Calculated properties

Compound  Space group  Case  Theory  Remark  Result  expt.
BeLa₃CrS₇  P6₃, No. 173  neutral vacant La site, 24-atom supercell  r2SCAN  not the ground state  average displacement of first-nearest-neighbor atoms away from the defect site 0.099 Å; maximum host-atom displacement 0.503 Å  -
Cu₂GeS₃ (copper germanium sulfide)  Fdd2, No. 43  P-on-S substitution (site 1 of 3), 1 out of 12  HSE06  doubtful: it includes the strain energy of another functional's geometry  substitution energy E_sub 1.59 eV  -
Mg₃SeS₂  Pm, No. 6  -  MS1  -  electron effective mass 0.27 m0  -
Sc₄PdIn₃  P4/mmm, No. 123  (110)-oriented surface, 9.3 Å thick layer  HSE06  -  calculated band gap 0.00 eV  -
CaNi2SiAs  I4mm  neutral As interstitial, 25-atom cell, from the pure elements  PET-OMat-S (machine-learned potential)  -  formation energy 3.35 eV  -
InGaP₂  Cm, No. 8  (010)-oriented surface, 8.0 Å thick layer  PBEsol  -  calculated band gap 1.19 eV  bulk Ga0.5In0.5P (alloy, F-43m): band gap = 1.9 eV (298 K, direct, random alloy (disordered Ga/In))
cubic pyrochlore calcium pyroniobate  -  Sb-on-Nb substitution, 1 out of 8  RS-DDH  -  calculated maximum gap around the Fermi energy 3.388 eV; calculated HOMO-LUMO energy gap ΔEHL 3.388 eV  undoped Ca2Nb2O7 (phase not stated): band gap = 4.3 eV (powder)
La2Sb  I4/mmm  (100) surface, 6.9 Å film  r2SCAN  -  E_vac − EF 2.74 eV  -